DFT results

tetragonal TiZrTa$_{2}$Ge$_{2}$ (I4mm) by WC -> computed band gap E$_{g}$ 0.00 eV